Formula  Symmetry  Method  Result
RbTiSnCl6  C2  r2SCAN+U+rVV10  volume 30.4 Å³/atom
C10H20MgO12  P-1  r2SCAN+rVV10  hole mass (at 10° from a) 2.9 m_e; hole mass (at 17° from the normal to the ac plane) 7.3 m_e
La3Au3Bi4  I-43d  HSE06  calculated band gap 0.77 eV
Ca2NiPd3Sb4  P-4m2  r2SCAN  mean Bader basin volume (Ca) 15.1 Å³; mean Bader basin volume (Ni) 16.7 Å³; mean Bader basin volume (Pd) 22.8 Å³; mean Bader basin volume (Sb) 26.3 Å³
Ag6AuSb  P4/mmm  r2SCAN  bulk modulus 99 GPa
Sr4GaAl  P4/mmm  r2SCAN  absorption of a small sphere in water (400 to 700 nm) 44 μm²/μm³; absorption of a small sphere in water (700 to 1350 nm) 7.3 μm²/μm³
BaMgZn2Br8  P-3  r2SCAN + SOC  valence spin splitting 0.00 meV; valence spin splitting coefficient α 0.00 eV Å; conduction spin splitting 0.00 meV; conduction spin splitting coefficient α 0.00 eV Å
Ra2MnB6O12  R-3  r2SCAN+U  energy above hull 0.0 meV/atom; density 4.93 g/cm³; formation energy with spin-orbit coupling -2.820 eV/atom
Pb2MnV2O8(OH)  P21/m  r2SCAN+U  shear modulus 30.9 GPa; Young's modulus 80.9 GPa; Poisson ratio 0.31; density 6.12 g/cm³; hydrostatic bulk modulus 68.6 GPa; universal anisotropy index 0.85
C10H13N3O  P-1  r2SCAN+rVV10  electron mass (at 7° from the normal to the bc plane) 1.3 m_e; electron mass (at 6° from b) 4.4 m_e
Ba3Ga4Sn7  C2/m  r2SCAN  states at the Fermi level per eV per atom of its element (Ba 5d) 0.27; states at the Fermi level per eV per atom of its element (Ga 4s) 0.091; states at the Fermi level per eV per atom of its element (Ga 4p) 0.20; states at the Fermi level per eV per atom of its element (Sn 5s) 0.064; states at the Fermi level per eV per atom of its element (Sn 5p) 0.29
YCuS2  P-421m  r2SCAN  mean Bader charge (Y) 2.03 e; mean Bader charge (Cu) 0.48 e; mean Bader charge (S) -1.26 e
BaPdO(AsO4)  C2/c  r2SCAN  electron density of states mass 3.6 m_e; effective density of conduction states at 300 K 1.7e+20 per cm³; distance to the next conduction band of its spin 2.20 eV; hole mass 3.4 m_e; hole density of states mass 5.0 m_e; effective density of valence states at 300 K 2.8e+20 per cm³
Zr2SnN  P63/mmc  r2SCAN  permittivity at 633 nm (ε1) 3.1; permittivity at 633 nm (ε2) 18
Co3Rh2Pt2  C2/m  r2SCAN  states at the Fermi level 0.94 per eV per atom
Li3FeV(PO4)2(OH)2  P1  r2SCAN+U  largest spin moment within a sphere 3.48 μB
Ta14NbMo  Cmmm  r2SCAN  colour CIELAB (L*) 71; colour CIELAB (a*) 6; colour CIELAB (b*) -3; colour CIELAB (C*) 6
C4H9ClN2  C2/c  r2SCAN+rVV10 shifted to the HSE06 gap  refractive index at long wavelengths 1.65; electronic permittivity 2.72; refractive index at 589 nm 1.67; birefringence at long wavelengths 0.048; birefringence at 589 nm 0.051; Abbe number 46
Ni2RhPd  I4/mmm  r2SCAN  field gradient Vzz (Pd) 0.93 ×10²¹ V/m²; field gradient's asymmetry (Pd) 0.00; quadrupole coupling size (Pd) 14.9 MHz; highest NQR line (Pd) 4.47 MHz
WCrB2  Amm2  r2SCAN  elastic constant (C44) 212 GPa; elastic constant (C55) 215 GPa; elastic constant (C66) 258 GPa
NiAl2S4  P4122  r2SCAN shifted to the HSE06 gap  refractive index at 589 nm (across c) 2.63; refractive index at 589 nm (along c) 2.57
U3O7F  Amm2  r2SCAN+U  magnetic moment 0.00 μB/atom
YZr5N4  C2/m  r2SCAN  mean Bader basin volume (Y) 12.3 Å³; mean Bader basin volume (Zr) 17.3 Å³; mean Bader basin volume (N) 13.2 Å³
V3Co3Ga2  Pn-3m  r2SCAN  interband ε2 (0.5 eV) 78; interband ε2 (0.75 eV) 42; interband ε2 (1 eV) 25; interband ε2 (1.25 eV) 17; interband ε2 (1.5 eV) 19; interband ε2 (2 eV) 45
LaMgNiCd  Cmc21  r2SCAN  states at the Fermi level 0.53 per eV per atom
Ca2MgZn2  Cmmm  r2SCAN  field gradient Vzz (Ca) 0.66 ×10²¹ V/m²; field gradient's asymmetry (Ca) 0.73; quadrupole coupling size (Ca) 0.654 MHz; highest NQR line (Ca) 0.132 MHz; field gradient Vzz (Mg) -1.51 ×10²¹ V/m²; field gradient's asymmetry (Mg) 0.25
BaAu2Zn9  I41/amd  r2SCAN  unscreened plasma energy of free electrons 3.64 eV; least unscreened plasma energy over polarisations 2.78 eV; lowest plasmon 10.95 eV; plasmonic quality −ε1/ε2 at 633 nm 0.37; sunlight absorbed by an opaque piece 32 %; daylight through a 10 nm film 16 %
Li2U3V2O15  I41/amd  r2SCAN  hole mass (in the ab plane) 12 m_e
PbCrTcO6  P312  r2SCAN  magnetic moment 0.33 μB/atom
RbKGeS3  C2/m  r2SCAN+rVV10  electron density of states mass 1.1 m_e; effective density of conduction states at 300 K 2.9e+19 per cm³; distance to the next conduction band 0.85 eV; hole mass 3.2 m_e; hole density of states mass 4.1 m_e; effective density of valence states at 300 K 2.1e+20 per cm³
Li2VF5·H2O  P-1  HSE06  sizes of the largest moments within atomic spheres (V) 1.52 μB
Sc2Mo3Si4  Pnma  r2SCAN  field gradient Vzz (Sc) -1.04 ×10²¹ V/m²; field gradient's asymmetry (Sc) 0.84; quadrupole coupling size (Sc) 5.51 MHz; highest NQR line (Sc) 1.09 MHz